Relaxed structures from a DFT study of these cases:
- an O vacancy with added S near the interface of amorphous HfO2 on amorphous In2O3
- an O vacancy near the interface of amorphous HfO2 on amorphous In2O3

They can include metastable forms and reference structures, such as a clean host or a free molecule. Learned potentials proposed many of the starting structures, and made any amorphous part.

A periodic cell (Hf40In52O157S, charge +4), relaxed in r2SCAN:
250
Lattice="11 0 0 0 11 0 0 0 26.2338" pbc="T T T"
O 10.893 9.487 0.018
Hf 5.381 5.468 0.142
Hf 7.736 8.2 0.238
O 9.518 7.173 0.284
O 5.83 9.481 0.259
O 1.105 0.828 0.536
O 10.931 4.583 0.518
In 9.807 0.202 0.602
O 3.792 6.506 0.605
O 7.715 0.865 0.74
In 1.733 5.731 0.718
O 2.724 3.692 0.962
O 2.801 9.69 1.116
In 0.79 2.853 1.331
In 5.724 0.351 1.382
In 4.336 8.329 1.453
O 3.799 1.294 1.592
O 8.671 9.384 1.717
O 9.943 1.938 1.848
O 5.565 4.647 1.936
O 6.565 7.464 1.852
In 10.683 8.388 1.919
In 7.968 2.79 1.958
O 1.445 7.329 2.163
In 2.15 0.156 2.44
O 6.118 2.05 2.643
In 4.223 3.099 2.66
O 8.355 4.667 2.848
O 1.136 4.824 2.918
O 0.206 10.233 3.119
In 6.652 5.832 3.243
O 1.401 1.966 3.258
In 7.362 9.015 3.322
O 5.588 10.182 3.26
O 4.199 7.562 3.438
In 10.2 5.295 3.48
O 9.936 7.409 3.68
In 2.373 6.491 3.825
In 10.344 1.368 3.861
O 8.307 1.918 4.057
O 3.58 4.474 4.201
In 6.391 0.914 4.508
O 2.668 10.587 4.518
In 1.647 3.583 4.634
O 7.093 7.382 4.606
O 4.371 1.927 4.67
O 10.495 3.413 4.705
In 4.192 9.098 4.865
O 7.837 10.286 4.939
O 6.501 4.792 5.144
In 0.816 9.612 5.072
O 2.239 8.071 5.38
In 8.368 3.501 5.45
O 9.261 5.452 5.611
O 1.433 5.56 5.616
In 9.056 7.493 5.593
O 10.66 0.443 5.706
In 4.861 3.635 5.788
In 3.197 0.873 6.141
O 6.744 2.304 6.215
O 5.082 10.658 6.268
In 6.2 6.442 6.447
O 1.828 2.552 6.489
O 10.39 8.864 6.495
O 4.639 7.883 6.641
In 8.951 10.478 6.643
In 10.834 4.901 6.905
In 2.704 6.715 7.05
O 7.606 7.912 7.122
O 4.584 5.191 7.278
O 9.714 3.062 7.372
In 0.285 1.493 7.494
O 4.237 2.365 7.544
O 1.873 10.867 7.597
In 5.968 1.179 7.762
In 5.744 9.212 7.927
O 7.409 10.651 8.126
O 1.632 4.996 8.15
O 10.159 6.44 8.202
O 7.475 5.09 8.303
O 10.099 10.997 8.433
In 2.779 3.407 8.587
O 1.745 7.649 8.645
In 0.347 9.171 8.574
In 8.295 7.073 8.924
In 5.723 4.432 9.085
O 4.694 10.853 9.068
In 8.651 3.44 9.175
O 6.128 7.631 9.289
O 1.362 2.054 9.389
O 6.59 2.409 9.383
In 2.633 0.256 9.591
In 0.659 6.011 9.685
O 9.501 8.714 9.763
O 10.298 4.375 10.044
In 8.611 10.741 9.995
O 4.03 4.247 10.096
O 1.36 9.876 10.428
O 9.193 1.874 10.625
In 5.545 0.945 10.799
O 6.632 10.074 10.925
In 0.239 2.858 11.062
O 7.265 4.339 11.098
O 8.241 6.712 11.074
O 3.548 1.237 11.248
In 5.576 8.201 11.176
O 3.684 7.277 11.308
O 1.661 4.631 11.471
O 0.535 7.107 11.457
S 7.214 5.758 11.837
In 9.759 8.237 11.846
In 3.649 5.287 11.919
In 2.046 8.551 11.857
O 9.026 10.244 12.032
In 8.169 2.667 12.364
O 6.657 1.276 12.472
O 0.858 1.777 12.761
In 2.988 2.267 13.004
O 9.949 3.989 12.968
In 0.401 5.543 12.956
O 4.467 3.729 13.079
O 5.917 8.601 13.179
In 7.147 10.315 13.182
O 0.281 9.09 13.296
O 9.654 6.941 13.506
O 3.206 9.082 13.473
In 10.281 10.912 13.557
O 9.233 1.68 13.973
O 7.222 3.535 14.167
O 1.522 4.026 14.21
In 8.537 5.306 14.157
O 3.999 6.076 14.15
O 3.635 1.037 14.533
Hf 0.085 2.701 14.626
O 8.85 9.475 14.617
Hf 4.554 8.112 14.734
In 2.257 10.443 14.737
O 6.651 5.988 14.789
O 0.79 6.467 14.828
Hf 5.324 4.336 14.88
O 6.883 0.353 15.103
O 0.526 0.602 15.125
Hf 10.515 8.102 15.162
Hf 7.888 2.155 15.631
O 9.579 3.789 15.598
Hf 2.439 5.55 15.585
O 1.258 8.902 15.714
O 6.233 8.477 15.818
O 3.539 3.839 15.89
O 3.896 9.771 15.995
Hf 4.886 0.618 16.184
O 5.874 2.612 16.21
O 9.037 6.431 16.176
O 3.376 7.229 16.326
O 9.143 0.824 16.538
Hf 8.06 10.041 16.487
O 0.792 2.528 16.595
Hf 6.99 6.843 16.65
O 5.57 5.318 16.863
O 10.012 9.291 16.884
Hf 0.087 0.79 17.419
Hf 9.314 4.727 17.403
O 1.778 5.078 17.404
Hf 2.257 8.53 17.431
O 8.014 3.187 17.481
O 6.251 10.745 17.455
O 3.591 1.143 17.569
Hf 2.537 3.118 17.665
O 7.823 8.364 17.786
O 1.464 10.391 17.919
Hf 6.212 3.935 18.086
O 0.65 7.478 18.113
O 7.631 5.57 18.326
O 4.376 3.346 18.559
O 10.613 4.461 18.802
O 8.48 10.382 18.779
O 1.482 1.684 18.916
Hf 9.918 8.616 18.861
O 10.067 1.561 19.023
Hf 6.556 9.674 19.122
O 3.188 9.044 19.198
Hf 2.91 0.14 19.396
Hf 1.214 5.83 19.407
O 5.831 7.809 19.36
O 2.12 3.886 19.638
O 3.141 6.293 19.588
O 9.025 7.194 19.91
O 4.96 10.727 19.886
O 6.066 4.467 20.118
Hf 0.226 2.922 20.154
Hf 7.104 6.402 20.31
O 10.472 9.899 20.277
Hf 8.93 0.58 20.42
Hf 4.06 3.62 20.533
O 7.184 1.773 20.559
O 0.479 7.42 20.649
Hf 4.023 7.672 20.56
O 3.622 1.663 20.803
O 7.188 10.196 21.036
O 0.289 4.897 21.192
O 1.913 10.708 21.192
O 9.568 2.463 21.329
O 8.432 5.096 21.274
Hf 5.623 0.739 21.549
O 5.468 6.698 21.606
Hf 7.452 3.447 21.818
Hf 0.837 9.075 21.771
Hf 9.879 6.507 21.858
O 1.069 2.439 21.992
O 3.191 4.712 21.96
O 7.809 7.548 22.014
O 5.36 2.808 22.145
O 2.758 7.998 22.087
O 9.302 0.103 22.366
O 10.002 8.501 22.66
O 4.244 10.851 22.701
Hf 2.472 1.025 22.81
Hf 8.043 9.537 22.887
Hf 1.302 4.412 23.04
O 6.474 4.751 23.178
Hf 10.226 1.745 23.282
O 0.556 6.402 23.263
O 6.759 0.278 23.467
O 8.204 2.715 23.479
Hf 6.594 6.743 23.488
Hf 4.438 4.352 23.563
O 6.191 8.771 23.683
O 0.806 0.531 23.791
O 2.97 2.792 23.789
O 9.076 6.268 23.918
O 1.161 8.972 23.853
O 10.751 3.614 24.047
Hf 2.636 7.268 24.07
O 4.663 6.333 24.181
O 2.523 5.202 24.462
Hf 5.034 10.261 24.524
Hf 10.466 7.843 24.709
O 3.145 0.398 24.832
O 8.597 9.033 24.816
O 3.536 8.875 24.935
O 9.344 1.064 24.999
Hf 7.424 1.741 25.075
In 9.402 4.729 25.347
O 4.971 3.78 25.44
O 5.486 1.083 25.56
O 6.885 6.553 25.578
O 1.265 7.306 25.631
Hf 1.794 10.074 25.556
In 3.526 2.201 25.852
O 7.869 3.521 26.125

A periodic cell (Hf40In52O157S, charge +4), relaxed in r2SCAN:
250
Lattice="11 0 0 0 11 0 0 0 26.2338" pbc="T T T"
O 10.889 9.507 0.024
Hf 7.714 8.196 0.225
O 5.86 9.512 0.235
Hf 5.511 5.534 0.301
O 9.523 7.175 0.283
O 10.979 4.607 0.438
O 1.067 0.842 0.594
In 1.788 5.736 0.629
O 3.856 6.535 0.573
In 9.835 0.248 0.654
O 7.725 0.907 0.764
O 2.705 3.717 1.01
O 2.813 9.68 1.149
In 5.717 0.376 1.38
In 0.755 2.92 1.41
In 4.373 8.349 1.506
O 3.768 1.3 1.593
O 6.477 7.314 1.706
O 8.673 9.374 1.677
O 9.907 2.015 1.903
In 10.702 8.346 1.911
In 7.915 2.863 2.011
O 5.545 4.665 2.08
O 1.48 7.263 2.148
In 2.128 0.16 2.471
O 6.073 2.057 2.65
In 4.173 3.107 2.678
O 0.955 4.758 2.934
O 0.191 10.193 3.075
O 8.158 4.683 3.157
O 5.592 10.135 3.177
O 1.345 1.951 3.318
In 7.46 9.135 3.315
In 6.314 6.029 3.469
O 4.293 7.456 3.492
In 10.095 5.37 3.589
In 2.357 6.435 3.824
O 9.969 7.482 3.767
In 10.278 1.435 3.928
O 8.24 1.945 4.052
O 3.475 4.521 4.175
In 6.305 0.92 4.513
O 2.664 10.5 4.508
O 4.269 1.997 4.622
O 7.084 7.597 4.581
In 1.563 3.594 4.65
O 10.403 3.435 4.877
O 7.872 10.406 4.906
In 4.258 9.021 4.951
In 0.769 9.522 5.004
In 8.122 3.668 5.258
O 2.252 8.021 5.347
O 6.287 5.028 5.397
O 1.296 5.561 5.616
O 10.719 0.443 5.699
O 9.131 5.487 5.661
In 8.887 7.514 5.689
In 4.74 3.66 5.813
In 3.168 0.842 6.082
O 5.094 10.739 6.113
O 6.646 2.403 6.166
O 1.835 2.563 6.48
O 10.343 8.857 6.484
In 8.992 10.544 6.599
O 4.61 7.926 6.802
In 10.706 4.822 6.874
In 2.565 6.692 7.033
In 5.946 6.271 7.12
O 4.09 5.126 7.265
O 7.507 7.791 7.299
In 0.305 1.519 7.526
O 4.205 2.267 7.521
O 9.776 3.018 7.596
O 1.841 10.877 7.598
In 5.956 1.149 7.69
O 7.426 10.657 8.012
O 1.38 4.931 8.23
O 10.006 6.339 8.204
In 5.824 9.126 8.153
O 10.105 0.012 8.426
In 2.8 3.517 8.388
O 7.29 4.905 8.512
In 0.373 9.233 8.542
O 1.66 7.633 8.638
O 4.632 10.774 8.945
In 8.256 6.966 9.099
In 8.66 3.356 9.29
O 5.914 7.224 9.259
O 1.385 2.146 9.42
In 2.61 0.322 9.54
O 6.635 2.08 9.502
In 0.498 6.085 9.678
O 9.609 8.685 9.738
In 5.917 4.065 9.794
In 8.633 10.647 9.928
O 3.971 4.086 10.072
O 9.952 4.651 10.417
O 6.69 9.692 10.41
O 1.362 9.933 10.443
In 5.58 0.475 10.736
O 9.296 1.798 10.701
In 0.181 2.942 11.075
O 3.642 1.004 11.243
O 7.965 7.049 11.222
In 5.875 7.856 11.253
O 7.324 4.021 11.367
O 1.522 4.603 11.443
O 0.641 7.131 11.476
O 3.753 7.259 11.469
In 3.453 5.253 11.672
In 9.785 8.249 11.829
In 2.11 8.608 11.838
O 8.973 10.231 12.055
In 8.64 5.349 12.271
O 6.599 0.86 12.445
In 8.037 2.327 12.422
O 0.917 1.728 12.729
In 3.038 2.056 12.877
O 4.164 3.779 13.044
O 10.089 3.864 12.956
In 0.476 5.555 13.062
O 5.77 8.794 13.12
In 10.522 0.044 13.244
O 0.226 9.106 13.301
S 5.892 5.816 13.44
O 9.738 6.786 13.377
O 3.13 9.311 13.493
In 7.289 10.149 13.454
O 9.277 1.576 13.986
O 4.495 6.322 14.141
O 7.154 6.421 14.11
O 7.101 3.2 14.17
O 1.502 4.089 14.327
O 3.793 1.171 14.624
Hf 0.095 2.711 14.653
Hf 5.257 3.799 14.823
O 0.987 6.602 14.797
Hf 4.495 8.37 14.761
O 8.782 9.243 14.77
In 2.267 10.594 14.87
O 0.509 0.622 15.091
O 6.969 0.349 15.226
Hf 10.566 8.113 15.171
Hf 8.002 2.19 15.718
O 9.625 3.637 15.703
Hf 2.45 5.52 15.689
O 6.213 8.443 15.723
O 1.294 8.963 15.742
O 3.56 3.825 15.955
O 3.875 9.849 16.111
O 6.019 5.191 16.237
O 9.311 6.533 16.226
O 3.401 7.242 16.241
Hf 4.981 0.619 16.32
O 5.933 2.514 16.39
Hf 7.298 6.91 16.359
O 9.216 0.844 16.624
O 0.891 2.473 16.62
Hf 8.16 10.087 16.59
O 10.12 9.371 16.966
Hf 9.376 4.765 17.347
O 1.74 5.076 17.407
Hf 2.308 8.557 17.44
Hf 0.129 0.782 17.479
O 6.29 10.695 17.528
O 8.043 3.234 17.584
O 3.689 1.225 17.687
O 7.814 8.351 17.707
Hf 2.559 3.079 17.753
Hf 6.257 4.073 17.949
O 1.583 10.434 17.913
O 0.728 7.494 18.115
O 7.581 5.71 18.152
O 4.391 3.63 18.505
O 10.619 4.491 18.8
O 8.529 10.335 18.836
Hf 10.031 8.624 18.913
O 1.506 1.679 18.983
O 10.098 1.577 19.061
O 3.22 9.054 19.22
Hf 6.598 9.653 19.192
Hf 1.219 5.854 19.435
O 5.841 7.838 19.397
Hf 2.961 0.151 19.462
O 3.155 6.308 19.567
O 2.135 3.909 19.657
O 9.041 7.214 19.88
O 5 10.71 19.945
O 6.18 4.492 20.039
Hf 0.239 2.954 20.186
Hf 7.144 6.413 20.256
O 10.563 9.953 20.286
Hf 8.953 0.611 20.458
Hf 4.142 3.709 20.53
O 7.231 1.804 20.607
O 0.471 7.479 20.616
Hf 4.045 7.671 20.566
O 3.72 1.74 20.737
O 7.23 10.249 21.07
O 0.308 4.943 21.193
O 1.97 10.76 21.245
O 8.461 5.141 21.279
O 9.593 2.505 21.362
O 5.494 6.647 21.546
Hf 5.657 0.798 21.569
Hf 7.489 3.495 21.846
Hf 0.876 9.117 21.792
Hf 9.893 6.553 21.877
O 1.111 2.485 22.005
O 3.226 4.737 21.974
O 7.818 7.593 21.995
O 5.4 2.885 22.137
O 2.775 8.05 22.07
O 9.343 0.14 22.39
O 10.023 8.545 22.657
O 4.265 10.964 22.74
Hf 2.483 1.086 22.871
Hf 8.062 9.577 22.909
Hf 1.337 4.465 23.049
O 6.498 4.793 23.209
O 0.634 6.475 23.223
Hf 10.242 1.795 23.324
Hf 6.55 6.804 23.435
O 6.796 0.337 23.503
O 8.231 2.78 23.526
Hf 4.468 4.417 23.618
O 6.179 8.84 23.635
O 0.823 0.603 23.84
O 3.009 2.848 23.824
O 9.172 6.305 23.904
O 1.173 9.045 23.857
O 10.769 3.676 24.019
O 4.619 6.437 24.045
Hf 2.651 7.324 24.061
O 2.525 5.25 24.505
Hf 5.044 10.314 24.546
Hf 10.483 7.894 24.717
O 8.596 9.039 24.817
O 3.146 0.448 24.888
O 3.544 8.936 24.923
O 9.367 1.118 25.04
Hf 7.445 1.788 25.116
In 9.407 4.776 25.344
O 4.976 3.904 25.518
O 6.91 6.576 25.48
O 5.495 1.156 25.574
O 1.287 7.377 25.634
Hf 1.806 10.099 25.602
In 3.547 2.268 25.887
O 7.859 3.604 26.186

A periodic cell (Hf40In52O157S, charge +4), relaxed in r2SCAN:
250
Lattice="11 0 0 0 11 0 0 0 26.2338" pbc="T T T"
O 10.856 9.45 0.035
Hf 5.688 5.346 0.306
O 9.524 7.119 0.301
Hf 7.711 8.085 0.269
O 5.788 9.371 0.325
O -0.001 4.495 0.428
In 1.845 5.585 0.474
O 3.963 6.274 0.461
In 9.803 0.182 0.64
O 1.029 0.805 0.55
O 7.703 0.817 0.763
O 2.733 3.599 1
O 2.712 9.661 1.084
In 4.133 8.177 1.228
In 0.752 2.831 1.41
In 5.705 0.237 1.45
O 3.785 1.218 1.643
O 6.587 6.981 1.593
O 8.625 9.236 1.781
In 10.76 8.233 1.9
O 9.893 1.878 1.961
In 7.909 2.721 2.036
O 1.577 7.154 1.973
O 5.678 4.415 2.058
In 2.091 0.11 2.432
O 6.1 1.883 2.739
In 4.233 3.019 2.745
O 8.451 4.625 2.728
O 1.088 4.655 2.913
O 0.223 10.087 3.084
O 4.205 7.525 3.248
O 1.334 1.864 3.291
In 6.782 5.74 3.263
O 5.619 10.144 3.378
In 7.484 9.142 3.482
In 10.218 5.182 3.576
In 2.391 6.374 3.713
O 10.305 7.328 3.833
In 10.28 1.37 3.997
O 8.24 1.974 4.187
O 3.553 4.535 4.218
O 7.401 7.358 4.47
In 1.698 3.481 4.614
In 4.141 9.075 4.645
O 2.653 10.583 4.567
In 6.297 0.961 4.686
O 4.264 2.079 4.767
O 10.534 3.324 4.889
In 0.82 9.527 5.029
O 7.793 10.402 5.07
O 6.411 4.88 5.186
O 2.291 7.954 5.275
O 9.187 5.296 5.529
In 8.276 3.457 5.634
O 1.331 5.469 5.579
O 10.607 0.349 5.771
In 9.429 7.288 5.783
In 4.759 3.784 5.972
In 3.131 0.93 6.216
In 6.303 6.705 6.196
O 6.582 2.465 6.341
O 1.681 2.456 6.442
O 4.897 8.206 6.39
O 5.06 10.997 6.39
O 10.552 8.862 6.584
In 8.931 10.309 6.761
In 10.906 4.538 6.855
In 2.515 6.587 6.952
O 7.815 7.984 7.073
O 4.479 5.632 7.157
O 9.554 2.981 7.53
In 0.226 1.439 7.576
O 1.857 10.864 7.705
O 4.091 2.58 7.752
O 10.139 6.279 7.775
In 5.662 9.451 7.85
In 5.846 1.384 7.94
O 7.356 10.7 8.139
O 1.644 4.888 8.263
O 7.297 5.262 8.469
O 1.777 7.635 8.566
In 0.519 9.291 8.592
O 10.035 10.929 8.566
In 8.432 7.035 8.826
In 5.362 5.853 9.086
O 6.038 7.839 9.231
O 4.663 10.879 9.221
In 2.845 3.495 9.266
In 8.479 3.621 9.304
O 1.27 2.042 9.438
In 0.47 6.198 9.491
O 6.927 2.036 9.596
In 2.637 0.334 9.684
O 10.01 8.156 9.698
In 8.424 0.232 9.986
O 10.225 4.59 10.075
O 4.385 4.545 10.215
O 1.469 9.849 10.496
O 9.262 2.064 10.767
In 5.549 1.178 11.008
O 8.091 6.888 11.02
O 3.805 7.356 11.049
O 6.609 10.309 11.047
O 3.571 1.659 11.097
In 0.184 2.971 11.083
In 5.474 8.579 11.142
O 7.478 4.403 11.24
O 2.013 4.097 11.467
O 0.74 6.856 11.55
S 7.066 5.859 11.654
In 9.857 8.229 11.754
O 9.113 10.25 11.806
In 2.136 8.44 11.879
In 3.636 5.438 11.992
In 8.253 2.85 12.541
O 6.752 1.424 12.646
O 0.861 1.669 12.742
In 2.911 2.54 12.95
O 10.142 3.843 12.926
In 0.251 5.551 13.111
O 6.067 8.581 13.138
In 10.448 0.023 13.243
O 4.501 3.922 13.207
O 0.318 9.082 13.168
In 7.284 10.377 13.197
O 3.403 9.299 13.26
O 9.568 6.992 13.453
O 3.264 6.505 13.797
O 9.253 1.631 13.996
In 7.867 5.962 14.106
O 1.508 4.075 14.197
O 7.341 3.83 14.342
O 3.673 1.215 14.478
O 8.896 9.551 14.512
Hf 0.112 2.64 14.62
Hf 4.609 8.091 14.615
In 2.362 10.565 14.592
O 5.848 6.213 14.75
Hf 5.327 4.186 15.035
Hf 10.585 8.267 15.042
O 6.917 0.325 15.135
O 0.51 0.524 15.069
O 0.499 6.411 15.077
Hf 2.345 5.611 15.534
O 1.398 8.924 15.521
Hf 7.987 2.143 15.657
O 9.686 3.598 15.702
O 6.33 8.52 15.806
O 3.966 9.772 15.84
O 3.509 3.933 15.891
Hf 4.935 0.583 16.148
O 8.488 6.276 16.099
O 5.929 2.524 16.219
O 3.487 7.187 16.291
Hf 8.077 9.984 16.44
O 0.958 2.449 16.532
O 9.16 0.775 16.563
O 10.033 9.198 16.797
O 5.675 5.123 16.941
Hf 6.67 6.95 16.971
Hf 9.25 4.722 17.31
Hf 2.267 8.528 17.304
Hf 0.123 0.806 17.389
O 1.787 5.088 17.394
O 8.058 3.124 17.523
O 6.258 10.707 17.493
O 3.643 1.087 17.56
Hf 2.562 3.148 17.669
O 7.917 8.341 17.802
O 1.419 10.362 17.87
O 0.687 7.49 18.028
Hf 6.298 3.819 18.229
O 7.635 5.497 18.448
O 4.404 3.296 18.577
O 10.593 4.477 18.715
O 8.514 10.364 18.763
O 1.508 1.688 18.899
Hf 9.966 8.603 18.86
O 10.088 1.552 19.013
O 5.85 7.673 18.997
O 3.224 9.08 18.999
Hf 6.611 9.621 19.11
Hf 2.927 0.136 19.349
Hf 1.202 5.836 19.341
O 3.104 6.356 19.547
O 2.129 3.899 19.622
O 8.978 7.262 19.937
O 4.953 10.516 19.996
Hf 0.207 2.94 20.116
O 6.039 4.434 20.205
Hf 7.138 6.367 20.33
O 10.475 9.929 20.269
Hf 8.95 0.565 20.415
Hf 3.991 7.79 20.419
O 7.161 1.767 20.541
O 0.413 7.466 20.528
Hf 4.064 3.569 20.554
O 3.685 1.602 20.76
O 7.24 10.169 21.033
O 0.267 4.894 21.137
O 1.919 10.712 21.155
O 9.564 2.446 21.329
O 8.452 5.07 21.265
O 5.483 6.922 21.413
Hf 5.647 0.684 21.578
Hf 0.823 9.088 21.726
Hf 7.424 3.444 21.837
O 1.093 2.439 21.939
O 3.191 4.684 21.95
Hf 9.899 6.497 21.852
O 2.741 8.091 21.95
O 7.826 7.487 22.091
O 5.351 2.76 22.195
O 9.3 0.099 22.382
O 10.001 8.494 22.648
O 4.227 10.874 22.744
Hf 2.462 1.03 22.801
Hf 8.066 9.517 22.907
Hf 1.314 4.399 22.981
O 6.394 4.837 23.05
O 0.73 6.455 23.069
Hf 10.209 1.752 23.29
Hf 6.374 6.842 23.404
O 6.757 0.314 23.484
O 8.177 2.764 23.524
Hf 4.413 4.351 23.594
O 6.149 8.856 23.633
O 0.797 0.559 23.795
O 2.968 2.78 23.787
O 4.473 6.42 23.85
O 1.145 9.013 23.811
O 9.352 6.21 23.934
Hf 2.567 7.278 23.939
O 10.759 3.616 23.983
O 2.476 5.177 24.485
Hf 4.99 10.27 24.553
Hf 10.453 7.839 24.706
O 8.565 8.973 24.826
O 3.121 0.409 24.864
O 3.497 8.857 24.942
O 9.334 1.097 25.032
Hf 7.403 1.734 25.105
O 5.025 3.789 25.439
In 9.415 4.676 25.357
O 6.891 6.529 25.362
Hf 1.735 10.094 25.528
O 5.482 1.036 25.628
O 1.25 7.278 25.559
In 3.565 2.193 25.886
O 7.789 3.562 26.172

A periodic cell (Hf40In52O157S, charge +4), relaxed in r2SCAN:
250
Lattice="11 0 0 0 11 0 0 0 26.2338" pbc="T T T"
O 10.881 9.458 0.048
Hf 5.672 5.367 0.306
O 9.538 7.12 0.302
Hf 7.731 8.105 0.282
O 5.808 9.385 0.321
O 0.029 4.501 0.438
In 1.858 5.609 0.505
O 3.964 6.319 0.474
In 9.84 0.202 0.617
O 1.067 0.797 0.555
O 7.736 0.815 0.749
O 2.765 3.616 0.99
O 2.764 9.645 1.089
In 4.211 8.186 1.326
In 5.732 0.244 1.444
In 0.796 2.834 1.422
O 3.805 1.217 1.639
O 6.574 7.025 1.626
O 8.644 9.221 1.799
O 9.935 1.881 1.946
In 10.775 8.237 1.92
In 7.953 2.711 2.04
O 5.664 4.425 2.044
O 1.59 7.155 2.022
In 2.135 0.085 2.452
O 6.13 1.887 2.723
In 4.25 2.996 2.76
O 8.458 4.605 2.792
O 1.12 4.638 2.92
O 0.26 10.068 3.105
O 1.375 1.848 3.291
In 6.766 5.72 3.267
O 4.23 7.501 3.327
O 5.63 10.103 3.355
In 7.47 9.067 3.475
In 10.249 5.158 3.603
In 2.41 6.355 3.76
O 10.277 7.298 3.819
In 10.321 1.328 3.977
O 8.277 1.907 4.159
O 3.57 4.475 4.241
O 7.389 7.301 4.507
In 6.332 0.902 4.649
In 1.698 3.459 4.645
O 2.691 10.524 4.558
O 4.317 1.992 4.761
In 4.205 9.04 4.762
O 10.534 3.303 4.854
In 0.861 9.504 5.064
O 7.807 10.329 5.059
O 6.449 4.774 5.157
O 2.324 7.928 5.352
In 8.304 3.414 5.596
O 9.234 5.279 5.632
O 1.33 5.453 5.576
O 10.627 0.294 5.747
In 9.393 7.292 5.746
In 4.794 3.687 5.967
In 3.163 0.843 6.217
O 6.631 2.353 6.316
In 6.361 6.544 6.271
O 1.718 2.345 6.409
O 5.057 10.816 6.35
O 4.92 8.042 6.47
O 10.555 8.808 6.582
In 8.948 10.273 6.747
In 10.891 4.566 6.908
In 2.552 6.527 6.998
O 7.837 7.871 7.109
O 4.497 5.486 7.175
O 9.6 2.898 7.454
In 0.262 1.365 7.556
O 4.127 2.445 7.728
O 1.842 10.719 7.702
In 5.871 1.224 7.865
O 10.307 6.33 7.934
In 5.712 9.268 7.924
O 7.358 10.579 8.127
O 1.716 4.758 8.161
O 7.329 5.08 8.201
O 10.058 10.885 8.531
In 0.435 9.107 8.618
O 1.799 7.515 8.687
In 8.494 6.869 8.843
In 5.496 5.58 9.071
In 2.892 3.38 9.228
In 8.447 3.404 9.189
O 4.643 10.757 9.192
O 6.136 7.594 9.267
O 1.292 1.938 9.428
O 6.899 1.922 9.531
In 0.697 5.902 9.639
In 2.582 0.168 9.677
O 9.623 8.453 9.759
O 10.169 4.449 9.932
In 8.48 0.029 9.981
O 4.418 4.426 10.253
O 1.376 9.718 10.575
O 9.254 1.934 10.742
In 5.535 0.964 10.878
In 0.166 2.936 11.023
O 7.514 4.424 11.038
O 6.685 10.146 11.002
O 3.554 1.537 11.061
O 1.851 4.348 11.059
S 8.277 5.819 11.227
O 3.892 7.31 11.156
In 5.727 8.29 11.232
O 0.602 6.878 11.593
In 10.007 8.379 11.764
O 7.194 6.758 11.923
In 3.53 5.382 11.966
In 2.187 8.32 11.967
O 9.104 10.306 11.961
O 6.653 1.404 12.537
In 8.168 2.856 12.462
O 0.956 1.723 12.695
O 10.12 3.768 12.813
In 3.007 2.306 12.953
In 10.571 0.137 13.147
O 4.315 3.861 13.162
In 10.897 5.609 13.205
In 7.284 10.51 13.224
O 6.06 8.744 13.282
O 0.318 9.16 13.301
O 3.36 9.33 13.323
O 9.472 7.214 13.466
O 2.929 6.603 13.689
O 9.239 1.624 13.941
O 1.387 4.15 14.12
O 7.197 3.645 14.243
O 5.561 6.187 14.238
In 7.458 7.249 14.152
O 3.705 1.131 14.532
Hf 0.077 2.679 14.593
Hf 4.397 8.025 14.622
O 8.659 9.338 14.704
In 2.328 10.525 14.7
Hf 5.352 4.269 14.877
O 0.517 0.555 15.032
Hf 10.538 8.313 15.146
O 6.932 0.408 15.168
O 0.304 6.409 15.168
Hf 2.226 5.589 15.459
Hf 7.941 2.271 15.605
O 9.666 3.708 15.592
O 1.386 8.881 15.598
O 3.496 4.004 15.831
O 6.176 8.232 15.762
O 3.919 9.747 15.961
O 8.446 6.452 16.07
Hf 4.943 0.61 16.181
O 3.402 7.141 16.243
O 5.909 2.568 16.303
O 9.198 0.924 16.545
O 0.937 2.476 16.501
Hf 8.145 10.194 16.541
O 5.789 5.238 16.74
O 10.129 9.479 16.892
Hf 9.274 4.862 17.183
Hf 6.743 7.027 17.191
Hf 0.14 0.812 17.395
O 8.082 3.264 17.443
O 1.722 5.116 17.35
Hf 2.327 8.538 17.355
O 6.243 10.641 17.463
O 3.682 1.174 17.583
Hf 2.557 3.211 17.622
O 7.993 8.482 17.81
O 1.526 10.411 17.858
O 0.649 7.553 18.025
Hf 6.286 3.914 18.104
O 4.385 3.461 18.523
O 7.654 5.554 18.459
O 10.549 4.552 18.672
O 8.47 10.519 18.792
O 1.52 1.741 18.875
Hf 10 8.665 18.895
O 10.113 1.587 19.019
O 3.292 9.134 19.047
O 5.902 7.735 19.054
Hf 6.626 9.692 19.17
Hf 2.956 0.201 19.344
Hf 1.16 5.877 19.307
O 3.071 6.446 19.448
O 2.12 3.965 19.588
O 8.955 7.34 19.952
O 5.001 10.662 19.964
Hf 0.212 3.001 20.084
O 6.067 4.46 20.159
O 10.486 9.998 20.282
Hf 8.967 0.641 20.442
Hf 7.155 6.379 20.394
Hf 3.969 7.794 20.445
Hf 4.08 3.632 20.515
O 0.404 7.538 20.522
O 7.188 1.804 20.57
O 3.687 1.681 20.754
O 0.276 4.956 21.111
O 7.243 10.207 21.079
O 1.943 10.752 21.149
O 9.582 2.509 21.33
O 8.493 5.107 21.276
O 5.479 6.951 21.43
Hf 5.662 0.755 21.598
Hf 0.834 9.145 21.748
Hf 7.449 3.483 21.832
O 1.107 2.498 21.911
O 3.219 4.75 21.916
Hf 9.914 6.549 21.864
O 2.731 8.115 21.959
O 7.835 7.514 22.122
O 5.37 2.816 22.187
O 9.311 0.15 22.403
O 10.009 8.544 22.66
O 4.242 10.918 22.738
Hf 2.473 1.079 22.785
Hf 8.08 9.565 22.928
Hf 1.33 4.442 22.959
O 6.412 4.895 23.015
O 0.741 6.495 23.064
Hf 10.229 1.806 23.29
Hf 6.384 6.884 23.437
O 6.772 0.356 23.503
O 8.183 2.803 23.525
Hf 4.428 4.387 23.571
O 6.163 8.897 23.639
O 0.808 0.601 23.759
O 2.991 2.822 23.763
O 1.152 9.042 23.831
O 9.37 6.248 23.943
O 4.488 6.452 23.871
O 10.779 3.673 23.971
Hf 2.577 7.304 23.959
O 2.491 5.204 24.468
Hf 4.999 10.305 24.554
Hf 10.468 7.873 24.719
O 3.128 0.445 24.861
O 3.513 8.899 24.911
O 8.577 9.005 24.85
O 9.367 1.15 25.032
Hf 7.426 1.769 25.112
O 5.05 3.822 25.414
In 9.443 4.719 25.378
O 6.904 6.543 25.386
O 5.499 1.07 25.636
O 1.266 7.294 25.573
Hf 1.777 10.104 25.554
In 3.592 2.219 25.881
O 7.824 3.582 26.187
